Simulation summary

Q: What does harmonic transition-state theory on RPBE//rev-vdW-DF2 give for the reaction Hf(HN(CH3)2)(N(CH3)2)CpN* → Hf(N(CH3)2)CpN* + HN(CH3)2* on Hf/N-terminated HfN(100) (remark: the barrier may be far too high, as the path may not begin at the reactant's lowest pose; no saddle, as the path falls straight to the products)?
A: The base-10 logarithm of the forward reaction rate constant in s⁻¹ at 200 °C is 8.6, the base-10 logarithm of the forward reaction rate constant in s⁻¹ at 300 °C is 9.4, the base-10 logarithm of the forward reaction rate constant in s⁻¹ at 400 °C is 10.0 and the log10 of the site-normalized backward rate constant in s⁻¹ at unit coverages, 300 °C is 3.1.

Task: estimate the DFT-HSE06 result for interstitial H near the interfaces of the Si(001)/SiO₂/ZrO₂ stack (1.3 Å into the amorphous SiO2 from interface 1, the upper (001) face of Si against SiO2, bonded to 1 O at charge +1, bonded to 1 Si at charge -1) (remark: one site in one model; its rebonding leaves an atom further out short of a bond; not converged with the cell's size; its depth differs with its charge; this method missed its lab check; includes rebonding).
Answer: energy level above the valence band of silicon for a vertical change of charge state from 0 to -1 1.33 eV, E_relax after vertical transition (0 → -1) 0.70 eV and ΔQ between the relaxed geometries of charge states 0 and -1 12.7 amu^½ Å

Task: estimate the DFT-PBEsol result for the band of the bend of CH bonded to two C and Co (the 3rd highest in wavenumber of 3 such; 2 modes per cell) at the reacting site after the step aniline → NHPh* + H* (aniline dissociates at a bond to H) on bare (0001)-oriented Co (cell covering 0.8 square nanometres) (remark: such values missed their lab check in r2SCAN+rVV10; the product may have lower forms).
Answer: intensity-weighted harmonic frequency ΣI_iω_i/ΣI_i 723 cm⁻¹

Task: estimate the DFT-HSE06 result for interstitial O near the a-Al₂O₃/a-InGaZnO₄ interface (1.5 Å into the amorphous InGaZnO4 from interface 2, bonded to 1 In + 2 O at charge +2, bonded to 1 Al + 1 Ga + 1 In + 1 Zn at charge -2) (remark: one site in one model; a metastable level; this method missed its lab check).
Answer: defect level (+1/0) above E_V of a-InGaZnO₄ 1.60 eV, CTL (+1/0) depth below the a-InGaZnO₄ CBM 1.02 eV, defect level (+1/0) above E_V of a-Al₂O₃ 1.49 eV and CTL (+1/0) depth below the a-Al₂O₃ CBM 3.95 eV

Q: What does DFT-r2SCAN give for an O atom (bonded to 2 In and 2 Zn; 3.22 Å from the defect) at an O vacancy holding one H (charge +1; as H on metal; the missing O was bonded to 1 In, 1 Ga and 1 Zn; nearest metals Ga at 1.7 Å, Zn at 1.8 Å, In at 2.3 Å, Zn at 3.4 Å and In at 3.5 Å) in amorphous indium gallium zinc oxide with an atomic ratio of In:Ga:Zn = 5:1:3 (remark: such values missed their lab check; a learned potential made the glass)?
A: The oxygen-17 quadrupolar coupling C_Q is 3.18 MHz and the electric field gradient asymmetry parameter is 0.33.

Task: estimate the r²SCAN+rVV10 result for an Al atom (bonded to 3 Cl, and to O of the surface) of intact adsorbed AlCl3 on α-quartz SiO2(10-10) with 7.6 vicinal silanols per nm² (coverage 0.76 per nm²).
Answer: minimum bond distance r_min(Al–Cl) 2.10 Å, largest bonded Al–Cl distance 2.13 Å, d(Al–O_surf) 1.85 Å and z − z(top heavy atom of the adsorbate-free surface) 1.7 Å

Q: What does ωB97M-V/SMD//B3LYP-D4 give for the wet-chemical oxidation of silicon by an aqueous HCl/H₂O₂ mixture as modeled at the Si-Si bond of the SiH(SiH₃)F-SiH₃ cluster (3 extra explicit H2O, preassociated etchant at 1 mol/L, multistep oxidation) (remark: this method missed its lab check; in ωB97M-V/SMD it lies below a neighboring minimum, so is no barrier from that side)?
A: The Gibbs free energy difference ΔG at 25 °C of transition state 1 (Si-O formation accompanied by H transfer) with respect to the sum of the isolated reactants is 59.0 kJ/mol.

Task: estimate the ωB97M-V//ωB97X-D3(BJ) result for the reactant complex of the gas-phase reaction HfCl4 + Si(OH)3(Si(OH)3) → Hf(Si(OH)3)Cl3 + SiCl(OH)3 (singlet; second reactant: a molecular model of an oxygen vacancy, which is an Si-Si bond; surface modeled: silica) (remark: not checked against measurements).
Answer: enthalpy relative to the separated reactants at 298 K -138.9 kJ/mol

Task: estimate the DFT-HSE06 result for C on O's site next to a vacancy of O in HfO2 (space group Pca21) (charge +1, spin 1/2, on the O site with 4 Hf at a mean 2.18 Å and the O site with 4 Hf at a mean 2.18 Å, about C1 symmetry, nucleus: Hf with 7 O at 2.02 to 2.25 Å, 4.45 Å from the atom with the most spin) (remark: this charge is never the stable one; the electron may be partly the host's own).
Answer: spin-up minus spin-down electron count in the atom's Voronoi cell 0.007 electrons, N_p↑ − N_p↓ in the atom's PAW sphere 0.001 electrons and d-orbital spin population in the atom's PAW sphere 0.006 electrons

Task: estimate the DFT-r2SCAN result for an O atom (bonded to 1 In and 2 Ga; 2.93 Å from the defect) at interstitial H (charge +1; as a hydroxyl; nearest metals Ga at 2.4 Å, Ga at 2.4 Å, Ga at 2.4 Å, In at 2.8 Å and In at 2.9 Å) in a-In-Ga-O (cation ratio In:Ga = 2:1) (remark: not checked against measurements; a learned potential made the glass; without the cell's charged background, about 0.2 eV higher per unit of positive charge; with the core hole its sign may differ).
Answer: initial-state O 1s binding energy relative to the average for oxygen in the defect-free film 0.21 eV and O 1s BE shift (initial state only, same atom, defective minus pristine) 0.25 eV

Q: What does harmonic transition-state theory on r²SCAN+rVV10//rev-vdW-DF2 give for CH₂CHC(ads) → CHCHC(ads) + H(ads) on Si-terminated Mo₅Si₃(110) (remark: the same calculation in rev-vdW-DF2 missed its lab check on barriers)?
A: The base-10 logarithm of the forward reaction rate constant in s⁻¹ at 200 °C is -0.5, the base-10 logarithm of the forward reaction rate constant in s⁻¹ at 300 °C is 1.9, the base-10 logarithm of the forward reaction rate constant in s⁻¹ at 400 °C is 3.6 and the log10 of the site-normalized backward rate constant in s⁻¹ at unit coverages, 300 °C is 2.3.

Task: estimate the DFT-HSE06 result for a nearest-neighbor C_N–Be_Al pair in AlN (aluminum nitride) (charge +1, spin 1/2, about Cs symmetry, nucleus: Al with 4 N at 1.88 to 1.90 Å, 4.93 Å from the atom with the most spin, mean of 2 alike) (remark: this charge is never the stable one; the isotropic part lacks core polarization).
Answer: principal ²⁷Al hyperfine coupling of smallest magnitude 6.09 MHz, intermediate-magnitude principal component of A(²⁷Al) 6.10 MHz and principal ²⁷Al hyperfine coupling of largest magnitude 9.37 MHz

Q: What does binary-encounter-Bethe (BEB) theory on G0W0 levels//ωB97X-D3(BJ) give for gaseous Mo(CO)5(PMe3) (name: pentacarbonyl(trimethylphosphine)molybdenum) (remark: not checked against measurements)?
A: The k_iz (Maxwellian, T_e = 2 eV) is 1.7e-15 m³/s, the k_iz (Maxwellian, T_e = 3 eV) is 9.4e-15 m³/s, the k_iz (Maxwellian, T_e = 5 eV) is 5e-14 m³/s and the k_iz (Maxwellian, T_e = 10 eV) is 2.4e-13 m³/s.

Q: What does DFT-r2SCAN give for monoclinic (P21/c) HfO2 with Ga on 9.38% of the cation sites and V on 9.38% of the cation sites (stress-free, one quasi-random Hf26Ga3V3O64 cell) (remark: not checked against measurements)?
A: The calculated E_g (counting any defect levels) is 2.25 eV.

Task: estimate the ωB97M-V/C-PCM//B3LYP-D4 result for the aqueous cleavage of the Si-C bond of Si(OH)F2-CH2SiH3 (a cluster model of SiC or SiCO) by F⁻ with NH4⁺ (3 further explicit waters, etchant at 1 mol/L, its parts already together, associative path) (remark: this method missed its lab check; B3LYP-D4 and ωB97M-V disagree, so the saddle may be misplaced).
Answer: Gibbs free energy of activation ΔG‡ at 25 °C for the greatest climb from the reactants or any previously reached minimum 136.2 kJ/mol and log10 of the Eyring rate constant per bond (s⁻¹) at 25 °C and 1 M preassociated etchant -11.1

Task: estimate the DFT-r2SCAN result for a Ga atom (bonded to 4 O; 3.91 Å from the defect) at interstitial H (charge -1; as H on metal; nearest metals Ga at 1.5 Å, Ga at 2.3 Å, Ga at 2.9 Å, Ga at 3.3 Å and In at 3.4 Å) in amorphous In-Ga oxide (In:Ga = 1:5) (remark: such values missed their lab check; a learned potential made the glass; usually not the lowest form at this charge; the sign means little, as η is near 1).
Answer: gallium-71 quadrupolar coupling C_Q -17.3 MHz and electric field gradient asymmetry parameter 0.90

Q: What does DFT-r2SCAN give for an O atom (bonded to 3 In at 2.06 to 2.15 Å) in amorphous In-Ga oxide (In:Ga = 1:2) (defect-free, quenched sample 5) (remark: such values missed their lab check; a learned potential made the glass)?
A: The oxygen-17 quadrupolar coupling C_Q is 3.13 MHz and the electric field gradient asymmetry parameter is 0.52.

Task: estimate the HISS + transition-state theory with r²SCAN prefactors result for interstitial H in amorphous In-Sn-O with an In/Sn atomic ratio of 5/1 (155-atom model no. 3) (remark: a learned potential made the glass; the activation energy is too high, to judge by measurements on In-Ga-Zn oxides).
Answer: log10 of the defect diffusion coefficient in cm²/s for charge state +1 at 100 °C -20.4, log10 of the defect diffusion coefficient in cm²/s for charge state +1 at 200 °C -16.2, log10 of the defect diffusion coefficient in cm²/s for charge state +1 at 300 °C -13.4 and log10 of the defect diffusion coefficient in cm²/s for charge state +1 at 400 °C -11.5

Task: estimate the r²SCAN+rVV10 on rev-vdW-DF2 geometries result for an ordered monolayer of the phosphonic acid C7H9O3P (R-PO(OH)2 → RPO3H* + ½ H2, R = benzyl) on bare Ni(111) (3.85 molecules per nm², 2 per cell) (remark: not checked against measurements; uncertain by about 0.2 μB).
Answer: spin moment of the ferromagnetic slab after coating minus that before 0.1 μB per molecule

Q: What does DD-RSH-CAM give for Sr_Al in YAG (YAG) (substitutional site 16a, coordination number 6 with O ligands, mean bond length at the site 1.92 Å)?
A: The nearest-neighbor Sr-O distance (charge state +1) is 2.30 Å, the off-center displacement of Sr (charge state +1) is 0.24 Å, the nearest-neighbor Sr-O distance (charge state -1) is 2.31 Å and the off-center displacement of Sr (charge state -1) is 0.00 Å.

Q: What does HSE06 on r²SCAN+rVV10 geometries give for a bilayer of MoSiGeN4 (N-Ge-N-Mo-N-Si-N from the bottom) on MoSiGeN4 (N-Si-N-Mo-N-Ge-N from the bottom) in AbBcBbA BcCaCcB stacking (stacking order: bottom → top, anions: uppercase) (remark: not checked against measurements)?
A: The calculated E_g is 1.73 eV.

Q: What does LAK on r²SCAN+rVV10 geometries give for antimony-doped 2H-MoSe₂ (P63/mmc) at a doping level of 3.2×10²⁰ atoms/cm³ (1% Se-site substitution) (layered bulk crystal, periodic neutral dopants, pristine r2SCAN+rVV10 cell, no SOC) (remark: the same calculation in HSE06 missed its lab check)?
A: The optical effective mass of holes m*_opt is 1.04 m_e and the ħω_p is 0.655 eV.

Q: What does r²SCAN+rVV10 give for the etch step *YF3 + *O + HF(g) + H2O(g) → *YF3-F + *O-H + H2O(g) (HF splitting its H-F bond over YF3 and O, with H2O as the proton's relay) on fluorinated bixbyite Y₂O₃(111), with 9.3 F per nm² (computational cell spanning 1.94 nm² in the surface plane) (remark: the surface has many forms, and lower ones may exist)?
A: The equilibrium length of the product's new Y-F bond is 2.01 Å and the equilibrium length of the product's new O-H bond is 0.98 Å.

Task: estimate the r²SCAN ΔSCF result for a nearest-neighbor V_Se–V_Se pair in ZnSe (zinc selenide) (charge +2, atom: Zn with 2 Zn at 2.57 to 3.28 Å and 2 Se at 2.58 to 2.75 Å, part of the defect) (remark: such values missed their lab check, which had only other elements).
Answer: Zn 2p binding energy shift with respect to the pristine bulk 0.73 eV, initial-state component of the zinc 2p XPS chemical shift, referenced to the defect-free host 0.68 eV and ΔE_B(Zn 2p) due to final-state effects (vs. the pristine host) 0.05 eV

Task: estimate the DFT-r2SCAN result for AlN with dual cation substitution by Ga (12.5%) and Y (12.5%) in the layered-hexagonal (h-BN-type) phase, layers held planar (zero pressure, one Al₃₆Ga₆Y₆N₄₈ SQS) (remark: not checked against measurements).
Answer: energy difference from the wurtzite phase, E − E_wurtzite 253.0 meV per formula unit

Q: What does r²SCAN on HSE06 geometries give for a nearest-neighbor S_O–Li_Ga pair in beta-gallium oxide (space group C2/m, monoclinic) (charge -1, spin 1/2, on the Ga site with 4 O at a mean 1.84 Å and the O site with 3 Ga at a mean 1.91 Å, about Cs symmetry, nucleus: Ga with 5 O at 1.94 to 2.13 Å and 1 S at 2.30 Å, 2.3 Å from the atom with the most spin, mean of 2 alike) (remark: this charge is never the stable one)?
A: The ⁶⁹Ga quadrupole coupling constant is -12.0 MHz and the spin-up minus spin-down electron count in the atom's Voronoi cell is -0.005 electrons.

Q: What does DFT-r2SCAN give for a Ga atom (neighbours O at 1.84, 1.92, 1.95 and 2.11 Å; H at 1.66 Å; nearest metal Ga at 2.86 Å; 1.66 Å from the defect) at interstitial H (charge -1; as H on metal; nearest metals Ga at 1.7 Å, Zn at 1.9 Å, Ga at 2.5 Å, Ga at 2.6 Å and Ga at 3.2 Å) in amorphous In-Ga-Zn oxide (In:Ga:Zn = 1:4:1) (remark: such values missed their lab check; a learned potential made the glass; usually not the lowest form at this charge)?
A: The gallium-71 quadrupolar coupling C_Q is -20.1 MHz and the electric field gradient asymmetry parameter is 0.61.

Q: What does r²SCAN+rVV10 give for BF₃ on the clean wurtzite ZnO(101̄0) surface (associative (non-dissociative) adsorption at 0.75 nm⁻²)?
A: The Q_Bader(adsorbate), net is -0.06 e and the adsorption-induced vacuum level shift is 0.63 eV.

Q: What does DFT-HSE06 give for Zn_C in diamond (carbon) (charge 0, spin 1, about C2v symmetry, nucleus: C with 4 C at 1.53 to 1.55 Å, 2.34 Å from the atom with the most spin, mean of 6 alike)?
A: The isotropic ¹³C hyperfine coupling constant is 13.5 MHz, the b(¹³C) (where A∥ = a + 2b) is 2.66 MHz, the spin-up minus spin-down electron count in the atom's Voronoi cell is 0.038 electrons, the l = 0 projected spin population in the atom's PAW sphere is 0.004 electrons and the N_p↑ − N_p↓ in the atom's PAW sphere is 0.026 electrons.

Task: estimate the r²SCAN+rVV10 result for a Br atom (bonded to 3 Mo of the surface; one of 3 alike) of reacted SiBr4 (split into BrSi (on Mo) and 3 × Br (on Mo)) on adsorbate-free Mo (110) facet (0.89 nm⁻² coverage) (remark: other products may be lower).
Answer: shortest adsorbate–surface Br–Mo distance 2.65 Å, longest adsorbate–surface Br–Mo bond 2.70 Å and z − z(top heavy atom of the adsorbate-free surface) 2.1 Å

Task: estimate the r²SCAN+rVV10 + harmonic transition-state theory on rescaled r²SCAN geometries and vibrations result for migration of the H interstitial in N₂TaTi (space group I4₁/amd, tetragonal) (tunneling neglected, fastest direction, which lies in the (001) plane, at 1 bar H₂, assuming a dilute solution and no compound formation) (remark: not checked against measurements; the real crystal is probably full of vacancies, unlike this ideal one).
Answer: log₁₀ of the permeability Φ (atoms m⁻¹ s⁻¹) at 100 °C -18.4, log₁₀ of the permeability Φ (atoms m⁻¹ s⁻¹) at 400 °C -1.9 and log₁₀ of the permeability Φ (atoms m⁻¹ s⁻¹) at 800 °C 5.8

Task: estimate the DFT-r2SCAN result for Fᵢ in c-indium oxide (charge 0, C1 symmetry, atom: the defect's F, with 3 In and 3 O as neighbours).
Answer: on-site IFC along the stiffest principal axis (rest of the lattice fixed) 16.2 eV/Å², middle eigenvalue of the on-site force-constant matrix with all other atoms held fixed 5.28 eV/Å² and minimum principal value of the onsite force-constant tensor Φ_ii (all other atoms clamped) 1.97 eV/Å²